First-principles data

## Li4NH (space group I41/a), electrons
r2SCAN + SOC results
highest power factor over relaxation time (with a coefficient of at least 100 microvolt per K, 300 K): 2.9 ×10¹⁰ W/(m K² s)